Simulation summary

compound, space group, system, method, remark, result
CuMg5O6, C2/m, "Ag dopant on a Cu site, substitution level 1/4", r2SCAN+rVV10, -, substitutional energy 1.89 eV
HfRuCo2B, P2/m, "Ir substituting for Ru, 1 in 6", DFT-PBEsol, -, substitutional energy -0.33 eV
HfNb2S8Sn, P2/m, "neutral vacant S site (next to 1 Nb and 2 Sn), supercell of 24 atoms", rVV10, -, electronic DOS in a window of about ±0.4 eV centered on the Fermi energy 0.406 states/eV per atom
As2B2GaSb, Imm2, -, r2SCAN+SOC, doubtful: it includes the strain energy of another functional's geometry, E_form 0.09 eV/atom
AsSr2, I4/mmm, "neutral vacant Sr site (9-fold site), supercell of 30 atoms", DFT (LDA), doubtful, net μ_spin per cell 0.090 μ_B
Sc3InO2, Pmmn, "Cd substituting for In, 1 in 4", BLYP, -, electronic DOS in a window of about ±0.4 eV centered on the Fermi energy 0.371 states/eV per atom
BiSbTe3, Pmn2_1, "freestanding sheet, 2 layers thick", TM, -, electron affinity 4.11 eV
Mg4NiRh(110) surface, P4/mmm, 11.0 Å thick, HSEsol, -, electronic DOS in a window of about ±0.2 eV centered on the Fermi energy 0.341 states/eV per atom
AsCuS4Sn, Imma, "neutral Cu-on-Sn antisite, supercell of 28 atoms", r2SCAN+D3(BJ)-ATM, "doubtful: the moment doesn't fit the electron count, so bands are partly filled on this k-mesh", net μ_spin per cell 1.463 μ_B; largest atomic spin magnetic moment 0.412 μ_B
CrVO4-type O4PV, -, "Si dopant on a P site, substitution level 1/6", AM05, not the ground state, computed gap between the highest occupied and lowest unoccupied levels 0.000 eV
PtSi2Zr2(100) surface, Immm, 3.8 Å thick, DFT-HSE06, -, WF 3.82 eV
Ba2Ag3ZnAl4, P-4m2, "neutral Zn-on-Al antisite (site 2 of 3), 40-atom cell, from the pure elements", r2SCAN+SOC, -, energy of formation 0.18 eV
BaH4Ti(11-20) surface, R-3m, 3.4 Å thick, HSE12s, -, ionization potential 1.79 eV
Al3In4N7, I-4m2, -, DFT-HSE06, -, E_form -0.52 eV/atom
Se8Ta3W, Cm, "freestanding sheet, 2 layers thick", r2SCAN+D3(BJ), -, WF 5.48 eV
Pt2SSe2SnTe3, Cm, -, HSE03, doubtful: it includes the strain energy of another functional's geometry, SnPt2SSe5–SnPt2STe5 mixing energy (Cm endmembers as reference) 25.88 meV per atom
LaScO3, P21/m, -, SevenNet-l3i5+D3(BJ) (machine-learned potential), -, E_form -3.53 eV/atom
AgPd2Zn, Fm-3m, "neutral Ag-on-Pd antisite, supercell of 32 atoms", DFT-r2SCAN, -, average nearest-neighbor outward relaxation at the defect site 0.037 Å; largest atomic shift in the host crystal 0.065 Å
MnP-type TeZr(110) surface, -, 5.0 Å thick, PET-MAD-S 1.6 (machine-learned potential), -, specific surface energy 0.97 J/m2
LiLuS2, I41/amd, -, DFT-PBEsol, -, c33 84.88 GPa; c44 36.31 GPa; VRH Poisson's ratio 0.216; isotropic aggregate VP 4.728 km/s; aggregate shear-wave velocity VS 2.845 km/s; Debye temperature derived from elastic moduli 352.3 K
HfSSe3Ti, C2/m, "freestanding sheet, 1L", SOGGA, -, electronic DOS in a window of about ±0.2 eV centered on the Fermi energy 0.155 states/eV per atom
Mn2O7V2, P-1, "neutral vanadium-on-Mn antisite, 66-atom simulation cell, with respect to the elemental phases", DFT-HSE06, doubtful: it includes the strain energy of another functional's geometry, energy of formation -1.38 eV
YbCr2Si2, I4/mmm, -, mBEEF, 4f moments left out, electronic DOS in a window of about ±0.2 eV centered on the Fermi energy 0.488 states/eV per atom; spin polarization near EF 18.38 %; largest atomic spin magnetic moment 0.147 μ_B
CNNbTi(110) surface, I4_1md, 7.7 Å thick, DFT-HSE06, doubtful: it includes the strain energy of another functional's geometry, specific surface energy 3.18 J/m2
CaPZr(100) surface, P4/nmm, 10.3 Å thick, DFT (LDA), -, electronic DOS in a window of about ±0.2 eV centered on the Fermi energy 0.645 states/eV per atom
PtRu(10-11) surface, R-3m, 9.3 Å thick, HSE12s, -, computed E_gap 0.00 eV
Ag2AuPd5, Cmmm, -, DFT-HSE06, -, electronic DOS in a window of about ±0.4 eV centered on the Fermi energy 0.591 states/eV per atom; G_VRH 36.33 GPa; VRH Young's modulus 100.5 GPa; Pd5Ag3–Pd5Au3 mixing energy (Cmmm endmembers as reference) 1.337 meV per atom; VRH Poisson's ratio 0.384; isotropic aggregate VP 3.947 km/s
CrN4NbTi2, P2/m, -, DFT-PBEsol, -, electronic DOS in a window of about ±0.4 eV centered on the Fermi energy 0.569 states/eV per atom; spin polarization near EF 10.62 %; largest atomic spin magnetic moment 1.491 μ_B
Co5Ni4CuAg2, Cm, -, DFT-PBEsol, -, mean Cu–neighbor distance (12 nearest neighbors) 2.560 Å; mean Ag–neighbor distance (12 nearest neighbors) 2.597 Å
Ag2GeS3, Cm, "Pb dopant on an Ag site, substitution level 1/12", DFT-HSE06, doubtful: it includes the strain energy of another functional's geometry, substitutional energy 0.87 eV
A15 V3Pd, Pm-3n, "Li substituting for V, 1 in 24", DFT-PBEsol, -, substitutional energy 0.83 eV
Ge2NiZr2, C2/m, "Co dopant on a Ni site, substitution level 1/6", DFT-HSE06, -, electronic DOS in a window of about ±0.4 eV centered on the Fermi energy 0.336 states/eV per atom